Computed values

compound & symmetry & system & functional & result \\
\hline
MAX-phase V2GaC & - & - & PET-OMat-S (machine-learned potential) & average volume per atom 12 A^3/atom \\
(001)-oriented Ti3Nb2C4 surface & C2/m & 6.5 Å film & HSE06 & calculated bandgap 0.0 eV \\
BaSi2TeO8 & C2/m & Al_Si, 1 in 6 & PBEsol+D3(BJ) & total spin moment per cell 1 μB \\
Ba2Pd4AuSn3 & P-4m2 & - & r2SCAN & DOS near E_F (about ±0.4 eV) 0.510 states/eV per atom \\